First-principles data

Calculations on a silicon-on-arsenic substitution (Si_As) (9-fold site) in YRu6As4 (#187) (substitution level 1/12) with vdW-DF3-opt1 yield an energy of substitution of -0.9 eV.
Calculations on Sc5IrNi4(1 1 0) (#123) (8.8 Å slab) with hybrid DFT (HSE06) yield a DOS within ~0.2 eV of EF of 0.406 states/eV per atom.
With hybrid DFT (HSE06), we obtain for Rh2MoWO10 (#25) (remark: doubtful) a net spin moment of 0.2 Bohr magnetons per atom.
With DFT (r2SCAN), we obtain for a neutral missing cobalt atom (V_Co) in RuIr3Co3 (#176) (28-atom cell, chemical potentials of the pure elements) (remark: doubtful) a defect formation energy of 1.6 eV.